DFT results

| Crystal | Theory | Shortest nearest-neighbour distance across the interface [Å] | Interfacial dipole shift [eV] |
|---|---|---|---|
| TaSb$_{2}$(001)/MgTe$_{2}$O$_{5}$(001) junction | r²SCAN+rVV10 | 1.78 | 1.07 |
| Pb(111)/PdSe$_{2}$(001) junction | r²SCAN+rVV10 | 3.05 | -0.81 |